crystal, space group, case, method, remark, result
W, Im-3m, "Co substituting for W at a ⟨100⟩ edge dislocation, dislocation with b = ⟨100⟩ lying along ⟨011⟩ in the (011) slip plane, defect–image distance 8.9 Å along the line", PBEsol, -, dNN(Co) at the dislocation core 2.45 angstrom; Löwdin charge on Co at the dislocation core 0.38 e; distance from the dislocation core center to the most stable site 1.8 angstrom; ΔV/V (Voronoi) of its most favorable site in the clean core -5.7 %
Co_i in amorphous ZrO2, -, "charge state +2, averaged over the lowest-energy site in each cell", r2SCAN, this method missed its lab check; a learned potential made the glass, nearest-neighbor distance of Co 1.95 angstrom